alpha-germanium selenide, under biaxial strain of +3% in the (001) plane, other dimensions fixed by rev-vdW-DF2 -> E_strained − E_unstrained 8.262 meV per atom, average of the two in-plane principal stresses (tension taken as positive) 1.801 GPa
NaScAs₂O₇ (C2), (001) in-plane biaxial strain of +2% by BLYP -> E_strained − E_unstrained 3.988 meV per atom, average of the two in-plane principal stresses (tension taken as positive) 2.252 GPa
Ba₂LaSbO₆ (R3̄), under biaxial strain of -1.5% in the (0001) plane, other dimensions fixed by PBEsol -> E_strained − E_unstrained 7.631 meV per atom, average of the two in-plane principal stresses (tension taken as positive) -4.964 GPa
Lu₃PdNi₂ (P4/mmm), (100) in-plane biaxial strain of -1% by MACE-MPA-0 (machine-learned potential) -> E_strained − E_unstrained 1.946 meV per atom, average of the two in-plane principal stresses (tension taken as positive) -1.647 GPa
Sc₅RhPd₄ (P4/mmm), under biaxial strain of +2% in the (100) plane, other dimensions fixed by PBEsol (remark: doubtful) -> E_strained − E_unstrained 11.72 meV per atom
Ta2TiNb12 (I4/m), -1.5% uniaxial strain along [001] by PET-MAD-S 1.6 (machine-learned potential) -> E_strained − E_unstrained 0.867 meV per atom, σ (uniaxial, tension positive) -1.027 GPa
Sr4Pd8Bi3Sb (Fmm2), -1.5% biaxial strain in the (010) plane by PET-OMAD-S (machine-learned potential) -> E_strained − E_unstrained 3.413 meV per atom, average of the two in-plane principal stresses (tension taken as positive) -1.545 GPa
Ta2NbN3 (P-6), +1.5% biaxial strain in the (0001) plane by PET-OMat-S (machine-learned potential) -> E_strained − E_unstrained 9.987 meV per atom, average of the two in-plane principal stresses (tension taken as positive) 8.985 GPa